transition-state theory on optB88-vdW//r²SCAN+rVV10 run on clean ruthenium (0001) surface, HfCl4 adsorbed on a full inhibitor layer of trimethoxy(propyl)silane (bound by Si(nPr)(OMe)3 → SiC6H15O3* + ½ H2; 1.9 per nm²), in-plane cell area 1.57 nm² (remark: not checked against measurements; with estimated vibrations) finished: Arrhenius activation energy of molecular desorption (250 °C) = 0.93 eV, log10 of the rate constant of molecular desorption in s⁻¹ (150 °C) = 5.9, log10 of the rate constant of molecular desorption in s⁻¹ (250 °C) = 8.0, log10 of the rate constant of molecular desorption in s⁻¹ (350 °C) = 9.4
transition-state theory on optB88-vdW//r²SCAN+rVV10 run on clean tungsten (110) surface, tricarbonyl(cycloheptatriene)molybdenum adsorbed on a full inhibitor layer of trimethoxy(propyl)silane (bound by Si(nPr)(OMe)3 → SiC5H13O2* + CH2O* + ½ H2; 2.0 per nm²), less one molecule per cell,, in-plane cell area 1.48 nm² (remark: not checked against measurements; the adsorbed molecule has taken so much charge that it has all but reacted; the reference layer relaxed to a lower form; with estimated vibrations) finished: Arrhenius activation energy of molecular desorption (250 °C) = 5.02 eV, log10 of the rate constant of molecular desorption in s⁻¹ (150 °C) = -38.2, log10 of the rate constant of molecular desorption in s⁻¹ (250 °C) = -26.7, log10 of the rate constant of molecular desorption in s⁻¹ (350 °C) = -19.0
transition-state theory on HSE06-D3(BJ)//r²SCAN+rVV10 run on amorphous SiO2 with 4.1 OH per nm², butyltrihydroxysilane adsorbed, 1.45 nm² cell (remark: not checked against measurements; one patch of a glass that a learned potential made; the slab has a lower form) finished: Arrhenius activation energy of molecular desorption (250 °C) = 1.37 eV, log10 of the rate constant of molecular desorption in s⁻¹ (150 °C) = 3.9, log10 of the rate constant of molecular desorption in s⁻¹ (250 °C) = 7.0, log10 of the rate constant of molecular desorption in s⁻¹ (350 °C) = 9.1, log10 of the rate constant of molecular desorption in s⁻¹ (450 °C) = 10.6
transition-state theory on r²SCAN+rVV10 run on clean molybdenum (110) surface, MoO2Cl2 adsorbed on a full inhibitor layer of benzenethiol (bound by PhSH → C6H5* + S* + ½ H2; 2.0 per nm²), less one molecule per cell,, in-plane cell area 1.54 nm² (remark: not checked against measurements; with estimated vibrations) finished: Arrhenius activation energy of molecular desorption (400 °C) = 5.23 eV, log10 of the prefactor of molecular desorption in s⁻¹ (400 °C) = 18.2, log10 of the rate constant of molecular desorption in s⁻¹ (250 °C) = -32.2, log10 of the rate constant of molecular desorption in s⁻¹ (400 °C) = -21.0, log10 of the rate constant of molecular desorption in s⁻¹ (550 °C) = -13.8
transition-state theory on optB88-vdW//r²SCAN+rVV10 run on a-Al2O3 (7.2 OH/nm²), SiCl4 adsorbed, in-plane cell area 1.11 nm² (remark: not checked against measurements; includes a surface proton's move; one patch of a glass that a learned potential made; the slab has a lower form) finished: Arrhenius activation energy of molecular desorption (250 °C) = 0.72 eV, log10 of the rate constant of molecular desorption in s⁻¹ (150 °C) = 8.4, log10 of the rate constant of molecular desorption in s⁻¹ (250 °C) = 10.0, log10 of the rate constant of molecular desorption in s⁻¹ (350 °C) = 11.1, log10 of the rate constant of molecular desorption in s⁻¹ (450 °C) = 11.9
transition-state theory on ωB97M-V//r²SCAN+rVV10 run on amorphous Si3N4 surface with 4.3 NH2 nm⁻² and 4.3 NH nm⁻², H2 adsorbed on a full inhibitor layer of butanoic acid (bound by nPrCOOH + NH2* → C4H7O2* + NH3; 4.3 per nm²), in-plane cell area 1.16 nm² (remark: r2SCAN+rVV10 missed its lab check on layers' densities and losses; one patch of a glass that a learned potential made; the slab has a lower form) finished: Arrhenius activation energy of molecular desorption (250 °C) = 0.00 eV, log10 of the rate constant of molecular desorption in s⁻¹ (150 °C) = 12.7, log10 of the rate constant of molecular desorption in s⁻¹ (250 °C) = 12.7, log10 of the rate constant of molecular desorption in s⁻¹ (350 °C) = 12.7, log10 of the rate constant of molecular desorption in s⁻¹ (450 °C) = 12.7
transition-state theory on optB88-vdW//r²SCAN+rVV10 run on bare TiN(100), MoOCl4 adsorbed on a full inhibitor layer of butanal (bound by butanal → C4H7O* + ½ H2; 5.6 per nm²), less one molecule per cell,, 1.78 nm² cell (remark: not checked against measurements; its electronic state is in doubt; the adsorbed precursor is ionized, so this holds only at about one per cell; with estimated vibrations) finished: Arrhenius activation energy of molecular desorption (400 °C) = 1.52 eV, log10 of the rate constant of molecular desorption in s⁻¹ (250 °C) = 1.9, log10 of the rate constant of molecular desorption in s⁻¹ (400 °C) = 5.2, log10 of the rate constant of molecular desorption in s⁻¹ (550 °C) = 7.2
transition-state theory on optB88-vdW//r²SCAN+rVV10 run on bare (001) face of TiSi2 in the C54 structure (Strukturbericht notation), MoO2Cl2 adsorbed on a full inhibitor layer of pyridine (bound by pyridine → C5H4N* + H*; 3.8 per nm²), less one molecule per cell,, in-plane cell area 1.57 nm² (remark: not checked against measurements; the slab has a lower form; with estimated vibrations) finished: Arrhenius activation energy of molecular desorption (400 °C) = 1.63 eV, log10 of the rate constant of molecular desorption in s⁻¹ (250 °C) = 2.1, log10 of the rate constant of molecular desorption in s⁻¹ (400 °C) = 5.7, log10 of the rate constant of molecular desorption in s⁻¹ (550 °C) = 7.9
transition-state theory on optB88-vdW//r²SCAN+rVV10 run on clean copper (111) surface, bis(ethylcyclopentadienyl)ruthenium adsorbed on a full inhibitor layer of hexafluoroacetylacetone (enol) (bound by Hhfac → C5HO2F6* + ½ H2; 2.7 per nm²), less one molecule per cell,, in-plane cell area 1.48 nm² (remark: not checked against measurements; the inhibitors move aside, over an unknown barrier; with estimated vibrations) finished: Arrhenius activation energy of molecular desorption (250 °C) = 1.40 eV, log10 of the rate constant of molecular desorption in s⁻¹ (150 °C) = 1.5, log10 of the rate constant of molecular desorption in s⁻¹ (250 °C) = 4.7, log10 of the rate constant of molecular desorption in s⁻¹ (350 °C) = 6.9
transition-state theory on HSE06-D3(BJ)//r²SCAN+rVV10 run on amorphous Si2N2O with 1.7 NH2, 3.4 OH and 3.4 NH per nm², PH3 adsorbed, 1.18 nm² cell (remark: not checked against measurements; one patch of a glass that a learned potential made; the slab has a lower form) finished: Arrhenius activation energy of molecular desorption (250 °C) = 0.29 eV, log10 of the rate constant of molecular desorption in s⁻¹ (150 °C) = 10.9, log10 of the rate constant of molecular desorption in s⁻¹ (250 °C) = 11.6, log10 of the rate constant of molecular desorption in s⁻¹ (350 °C) = 12.0, log10 of the rate constant of molecular desorption in s⁻¹ (450 °C) = 12.3
transition-state theory on HSE06-D3(BJ)//r²SCAN+rVV10 run on OH-terminated a-Ta2O5 (4.7 groups/nm²) following O–H* + Ru(tmm)(CO)3(g) → O–Ru(CO)3(tmm·H)*, H2 adsorbed, in-plane cell area 1.27 nm² (remark: not checked against measurements; one patch of a glass that a learned potential made; the slab has a lower form) finished: Arrhenius activation energy of molecular desorption (250 °C) = 0.23 eV, log10 of the rate constant of molecular desorption in s⁻¹ (150 °C) = 9.7, log10 of the rate constant of molecular desorption in s⁻¹ (250 °C) = 10.3, log10 of the rate constant of molecular desorption in s⁻¹ (350 °C) = 10.6, log10 of the rate constant of molecular desorption in s⁻¹ (450 °C) = 10.9
transition-state theory on optB88-vdW//r²SCAN+rVV10 run on clean cobalt (0001) surface, MoCl5 adsorbed on a full inhibitor layer of acetylacetone (enol) (bound by Hacac → C5H7O2* + ½ H2; 2.7 per nm²), in-plane cell area 1.47 nm² (remark: not checked against measurements; each molecule is taken to wait as the bound ion; the adsorbed precursor is ionized, so this holds only at about one per cell; the inhibitors move aside, over an unknown barrier; with estimated vibrations) finished: Arrhenius activation energy of molecular desorption (400 °C) = 1.56 eV, log10 of the rate constant of molecular desorption in s⁻¹ (250 °C) = 1.8, log10 of the rate constant of molecular desorption in s⁻¹ (400 °C) = 5.2, log10 of the rate constant of molecular desorption in s⁻¹ (550 °C) = 7.3
transition-state theory on optB88-vdW//r²SCAN+rVV10 run on bare cubic TaN(100), distorted, Mo(CO)6 adsorbed, in-plane cell area 1.54 nm² (remark: not checked against measurements; a structure isn't fully relaxed; its electronic state is in doubt; the ideal slab's distortion is peculiar to this cell) finished: Arrhenius activation energy of molecular desorption (250 °C) = 3.04 eV, log10 of the rate constant of molecular desorption in s⁻¹ (150 °C) = -14.3, log10 of the rate constant of molecular desorption in s⁻¹ (250 °C) = -7.3, log10 of the rate constant of molecular desorption in s⁻¹ (350 °C) = -2.6, log10 of the rate constant of molecular desorption in s⁻¹ (450 °C) = 0.7
transition-state theory on r²SCAN+rVV10 run on hydroxylated m-ZrO2(-111) slab carrying 4.5 bridging OH per nm², tetrakis(ethylmethylamido)hafnium adsorbed, in-plane cell area 1.33 nm² (remark: not checked against measurements; includes a rearrangement of the surface) finished: Arrhenius activation energy of molecular desorption (250 °C) = 2.16 eV, log10 of the prefactor of molecular desorption in s⁻¹ (250 °C) = 24.8, log10 of the rate constant of molecular desorption in s⁻¹ (150 °C) = -1.0, log10 of the rate constant of molecular desorption in s⁻¹ (250 °C) = 3.9, log10 of the rate constant of molecular desorption in s⁻¹ (350 °C) = 7.3, log10 of the rate constant of molecular desorption in s⁻¹ (450 °C) = 9.7
transition-state theory on optB88-vdW//r²SCAN+rVV10 run on a-HfO2 (6.7 OH/nm²), dimethylbis(methylcyclopentadienyl)hafnium adsorbed on a full inhibitor layer of acetic acid (bound by AcOH + OH* → C2H3O2* + H2O; 6.7 per nm²), less one molecule per cell,, in-plane cell area 1.19 nm² (remark: not checked against measurements; one patch of a glass that a learned potential made; with estimated vibrations) finished: Arrhenius activation energy of molecular desorption (250 °C) = 0.93 eV, log10 of the rate constant of molecular desorption in s⁻¹ (150 °C) = 7.3, log10 of the rate constant of molecular desorption in s⁻¹ (250 °C) = 9.4, log10 of the rate constant of molecular desorption in s⁻¹ (350 °C) = 10.8